First-principles data

c-boron nitride, Fe on the B site, charge -1, spin 2, about D2d symmetry, nucleus: N with 3 B at 1.50 to 1.51 Å and 1 Fe at 1.84 Å, 1.84 Å from the atom with the most spin, mean of 4 alike
functional: PBEsol on HSE06 geometries
remark: not a gapped ground state in this method
isotropic hyperfine parameter A_iso of ¹⁴N: -0.08 MHz
dipolar hyperfine coupling T of ¹⁴N (A∥ = A_iso + 2T): 1.38 MHz
e²Qq/h (¹⁴N): -1.95 MHz
local spin population from Voronoi analysis: 0.121 electrons